DFT results

We ran RPBE on rescaled PBEsol geometries on the [0001]-oriented step edge on the (10-10) face of Co (cobalt) (P63/mmc, No. 194) (monolayer-high step on the unreconstructed (2-1-10) vicinal surface, 3.7 Å wide terraces with closely spaced top two planes, edge termination second lowest in PBEsol energy, with 5-fold coordinated Co as its least coordinated atom) (remark: such dipoles came out smaller than the few measured ones) and found that its step dipole per period along the edge (positive values lower the work function) is 0.298 D.